First-principles data

When MgIr3 (Imm2) is calculated with HSE06, the electronic density of states near the Fermi level (within about 0.2 eV) is 0.351 states/eV per atom, the mean carrier speed at the Fermi energy is 7.183 10⁵ m/s, the shear modulus (VRH average) is 145.1 GPa, the Hill Young's modulus E_H is 371.5 GPa, the isotropic Poisson ratio (VRH) is 0.280 and the longitudinal acoustic velocity (polycrystalline average) is 5.200 km s⁻¹.
We ran HSE06 on tetragonal Zr₂RuZn (P4/mmm) and found that its formation energy is -0.55 eV atom⁻¹.